compound  symmetry  system  functional  result
WReS₃Te  P3m1, #156  at the lattice parameters of VReS₃Te  DFT (LDA)  DOS within ~0.2 eV of EF 0.468 states/eV per atom; largest on-site spin moment 0.000 Bohr magnetons
B2 RuAl  Pm3̄m, #221  -  LDA (VWN)  DOS within ~0.2 eV of EF 0.803 states/eV per atom; Fermi-surface average of vF 5.522 10⁵ m/s; intraband plasma frequency ωp (isotropic average) 7.696 eV; ρ × λ (directional average) 5.628 10⁻¹⁶ Ω m²
RuWCN  Pmm2  -  MS2  DOS within ~0.2 eV of EF 0.633 states/eV per atom; Fermi-surface average of vF 3.137 10⁵ m/s
antiperovskite ZnCNi₃  -  -  DFT-PBEsol  DOS within ~0.2 eV of EF 0.817 states/eV per atom
rock-salt TiN  Fm3̄m, #225  -  AM05  DOS within ~0.2 eV of EF 0.401 states/eV per atom; Fermi-surface average of vF 7.379 10⁵ m/s
W₂N  R3̄m, #166  -  DFT (LDA)  DOS within ~0.2 eV of EF 0.545 states/eV per atom; Fermi-surface average of vF 4.122 10⁵ m/s
HfTa  Cmmm, #65  at the lattice parameters of HfZr  DFT-PBE  DOS within ~0.2 eV of EF 1.815 states/eV per atom
Fe₂Pt₃Pd₃  P4mm, #99  -  DFT-PBEsol  DOS within ~0.2 eV of EF 1.064 states/eV per atom; spin polarization around the Fermi energy -42.11 %; largest on-site spin moment 3.212 Bohr magnetons